{"compound": "Ag8NiSn3Te4S8", "space_group": "Cm", "system": "(010) surface", "method": "r2SCAN+rVV10", "specific surface energy [J/m^2]": 0.43}
{"compound": "Ni2Te3O8", "space_group": "C2/c", "system": "(110) surface", "method": "r2SCAN+U", "specific surface energy [J/m^2]": 0.44}